Computed values

yttrium silver zinc phosphide YAgZnP2 (No. 156), gap: HSE06, wavelength: 589, thickness: 500 | r²SCAN with independent particles and HSE06's gap, where absorption reaches 1 per μm (remark: by direct transitions alone, 0.42 eV above the indirect gap) | photon energy at α = 1 × 10⁴ cm⁻¹: 1.52 eV